Calculated properties

- clean (10-10) surface of β-Si3N4, C atom (bonded to H, 2 C and Ru; one of 10 alike) of intact adsorbed RuCp2, at a coverage of 0.76/nm²: PBEsol ΔSCF on r2SCAN+rVV10 geometries (remark: not checked against measurements) core-level C 1s binding-energy shift (relative to C bonded to H, 2 C and Ru in gaseous RuCp2) 1.38 eV
- bare RuAl(110) surface, C atom (bonded to H and 2 C, and to Ru of the surface; one of 4 alike) of intact adsorbed phenol, at a coverage of 1.00/nm²: r2SCAN ΔSCF on r2SCAN+rVV10 geometries (remark: not checked against measurements) core-level C 1s binding-energy shift (relative to C bonded to H and 2 C in gaseous phenol, a weighted mean over 5 such atoms, after adding the adsorbate-free surface's work function) -1.26 eV, initial-state part of the C 1s shift (relative to C bonded to H and 2 C in gaseous phenol, a weighted mean over 5 such atoms, after adding the adsorbate-free surface's work function) 1.55 eV, final-state (screening) part of the C 1s shift (relative to C bonded to H and 2 C in gaseous phenol, a weighted mean over 5 such atoms, after adding the adsorbate-free surface's work function) -2.81 eV
- uncovered (111) face of platinum, C atom (in C2H5; bonded to 3 H and C; one of 2 alike) of reacted AlEt3 (split into C2H5Al (on Pt) and 2 × C2H5 (on Pt)), at a coverage of 0.94/nm²: PBEsol ΔSCF on r2SCAN+rVV10 geometries (remark: not checked against measurements; other products may be lower) core-level C 1s binding-energy shift (relative to C bonded to 3 H and C in gaseous AlEt3, after adding the adsorbate-free surface's work function) -0.91 eV
- (0001)-oriented 4H-SiC with a single OH attached to every outermost silicon atom, C atom (in CHF2; bonded to H and 2 F, and to O of the surface) of reacted CF2 (turned into CHF2 (with H from the slab, on O)), at a coverage of 1.02/nm²: HSE06 ΔSCF on r2SCAN+rVV10 geometries (remark: not checked against measurements; an idealized termination; other products may be lower) C 1s chemical shift referenced to the carbon atom bonded to 2 F in the free CF2 molecule -2.59 eV
- bare AlN(10-10) surface, C atom (bonded to H and 2 C, and to Al of the surface; one of 2 alike) of adsorbed RuCp2 (with a ligand detached from its metal), at a coverage of 1.08/nm²: r2SCAN ΔSCF on r2SCAN+rVV10 geometries (remark: not checked against measurements; partly dissociated, with a bond stretched by over 18%) core-level C 1s binding-energy shift (relative to C bonded to H, 2 C and Ru in gaseous RuCp2) -0.62 eV, initial-state part of the C 1s shift (relative to C bonded to H, 2 C and Ru in gaseous RuCp2) 0.54 eV, final-state (screening) part of the C 1s shift (relative to C bonded to H, 2 C and Ru in gaseous RuCp2) -1.16 eV
- uncovered (0001) face of cobalt, C atom (bonded to H and 2 C, and to 2 Co of the surface) of intact adsorbed CoCp2, at a coverage of 1.19/nm²: RPBE ΔSCF on r2SCAN+rVV10 geometries (remark: not checked against measurements; partly dissociated, with a bond stretched by over 18%; at best metastable, as a reacted form is lower) shift in C 1s core ionisation energy (binding energy plus adsorbate-free surface work function) relative to carbon attached to 4 H in CH4 gas -1.51 eV
- uncovered (111) face of copper, C atom (in CH3Cd; bonded to 3 H and Cd) of reacted CdMe2 (split into CH3Cd (on Cu) and CH3 (on Cu)), at a coverage of 1.14/nm²: r2SCAN ΔSCF on r2SCAN+rVV10 geometries (remark: not checked against measurements; other products may be lower; the hole is probably overscreened in this small cell; a charge-transfer final state, so the main line may lie higher) core-level C 1s binding-energy shift (relative to C bonded to 3 H and Cd in gaseous CdMe2, after adding the adsorbate-free surface's work function) -1.41 eV, final-state (screening) part of the C 1s shift (relative to C bonded to 3 H and Cd in gaseous CdMe2, after adding the adsorbate-free surface's work function) -2.05 eV
- (2×2)-O/Ru(0001) (0.25 ML, hcp hollow), C atom (bonded to 3 H and N; C-N 1.46 Å) of intact adsorbed SiH2(NMe2)2, at a coverage of 0.99/nm²: r2SCAN ΔSCF on r2SCAN+rVV10 geometries (remark: not checked against measurements; at best metastable, as a reacted form is lower; a bond of the surface opens) core-level C 1s binding-energy shift (relative to C bonded to 3 H and N in gaseous SiH2(NMe2)2, after adding the adsorbate-free surface's work function) -0.93 eV, initial-state part of the C 1s shift (relative to C bonded to 3 H and N in gaseous SiH2(NMe2)2, after adding the adsorbate-free surface's work function) 1.67 eV, final-state (screening) part of the C 1s shift (relative to C bonded to 3 H and N in gaseous SiH2(NMe2)2, after adding the adsorbate-free surface's work function) -2.60 eV
- hydroxylated monoclinic HfO2(-111), with 2.3 terminal OH and 2.3 bridging OH per nm², C atom (in CH3Cl2Si; bonded to 3 H and Si) of reacted SiMeCl3 (split into CH3Cl2Si (on Hf and O) and Cl (on Hf)), coverage 0.76 per nm²: HSE06 ΔSCF on r2SCAN+rVV10 geometries (remark: not checked against measurements; other products may be lower) core-level C 1s binding-energy shift (relative to C bonded to 3 H and Si in gaseous SiMeCl3) -1.36 eV
- α-cristobalite SiO2(101) surface with 4.9 single silanol groups per nm², C atom (in C4H10O2Sb; bonded to 3 H and C; one of 2 alike) of the adsorbed product of the step O-H* + Sb(OEt)3 → O-Sb(OEt)2* + EtOH, at a coverage of 0.61/nm²: r2SCAN ΔSCF on r2SCAN+rVV10 geometries (remark: not checked against measurements; the product may have lower forms; less sure, as electrons probably drifted into a level that the hole pulls down) core-level C 1s binding-energy shift (relative to C bonded to 3 H and C in gaseous Sb(OEt)3) -0.41 eV, final-state (screening) part of the C 1s shift (relative to C bonded to 3 H and C in gaseous Sb(OEt)3) -0.57 eV
- uncovered (110) face of molybdenum, C atom (bonded to 3 H and O; one of 4 alike) of intact adsorbed Ti(OMe)4, at a coverage of 0.89/nm²: r2SCAN ΔSCF on r2SCAN+rVV10 geometries (remark: not checked against measurements) core-level C 1s binding-energy shift (relative to C bonded to 3 H and O in gaseous Ti(OMe)4, after adding the adsorbate-free surface's work function) -1.04 eV, initial-state part of the C 1s shift (relative to C bonded to 3 H and O in gaseous Ti(OMe)4, after adding the adsorbate-free surface's work function) 1.22 eV, final-state (screening) part of the C 1s shift (relative to C bonded to 3 H and O in gaseous Ti(OMe)4, after adding the adsorbate-free surface's work function) -2.26 eV
- clean CoSi2(111) with the surface stacking sequence Si/Co/Si, C atom (bonded to H, 2 C and Hf) of intact adsorbed HfCp(NMe2)3, at a coverage of 0.91/nm²: RPBE ΔSCF on r2SCAN+rVV10 geometries (remark: not checked against measurements; partly dissociated, with a bond stretched by over 18%; the hole is probably overscreened in this small cell; a charge-transfer final state, so the main line may lie higher) core-level C 1s binding-energy shift (relative to C bonded to H, 2 C and Hf in gaseous HfCp(NMe2)3, after adding the adsorbate-free surface's work function) -0.71 eV
- hydroxylated (0001) surface of α-Al2O3 with a bridging OH density of 15.3 nm⁻², C atom (in C6H16HfN2; bonded to 3 H and N; one of 2 alike) of the adsorbed product of the step O-H* + O-Hf(NEtMe)3* → (O)2Hf(NEtMe)2* + HNEtMe (earlier: Hf(NEtMe)4 binds at O-H and loses NEtMe as HNEtMe), at a coverage of 0.73/nm²: PBEsol ΔSCF on r2SCAN+rVV10 geometries (remark: not checked against measurements; the product may have lower forms) core-level C 1s binding-energy shift relative to C bonded to 3 H and N in gaseous Hf(NEtMe)4, a mean over 4 such atoms -1.14 eV
- bare GaN(10-10) surface, C atom (in C4H10AlO; bonded to H, O and 2 C) of reacted AlMe2(OiPr) (split into C4H10AlO (on Ga and N) and CH3 (on Ga)), at a coverage of 1.01/nm²: HSE06 ΔSCF on r2SCAN+rVV10 geometries (remark: not checked against measurements; other products may be lower) C 1s core-level shift with respect to C bound to H, O and 2 C in gas-phase dimethylaluminum isopropoxide -0.29 eV
- Si0.5Ge0.5(100)-(2×1), with one H on each dimer atom, C atom (in C6H18AlN3; bonded to 3 H and N; C-N 1.49 Å; one of 2 alike) of reacted Al(NMe2)3 (inserted into a surface Ge-Si bond), coverage 0.82 per nm²: r2SCAN ΔSCF on r2SCAN+rVV10 geometries (remark: not checked against measurements; one random arrangement of the alloy; other products may be lower) C 1s core-level shift (CLS) with respect to carbon bonded to 3 H and one N in the free tris(dimethylamido)aluminium molecule -0.43 eV, initial-state part of the C 1s shift (relative to C bonded to 3 H and N in gaseous Al(NMe2)3) 1.30 eV, final-state (screening) part of the C 1s shift (relative to C bonded to 3 H and N in gaseous Al(NMe2)3) -1.73 eV
- clean (010) face of orthorhombic NiSi (Pnma, shortest axis b), C atom (bonded to H, 2 C and Co, and to Ni of the surface) of intact adsorbed CoCp2, at a coverage of 0.89/nm²: r2SCAN ΔSCF on r2SCAN+rVV10 geometries (remark: not checked against measurements; the thin slab distorts; the surface is metastable, as it has a lower form; partly dissociated, with a bond stretched by over 18%; a bond of the surface opens) shift in C 1s core ionisation energy (binding energy plus adsorbate-free surface work function) relative to carbon attached to 4 H in CH4 gas -1.50 eV, C 1s binding-energy shift excluding final-state relaxation, with the pre-adsorption surface work function added (reference: C bonded to 4 H in gas-phase CH4) 2.77 eV, final-state (FS) term of the C 1s CLS (ref. C bound to 4 H in CH4 gas, adsorbate-free surface WF added) -4.27 eV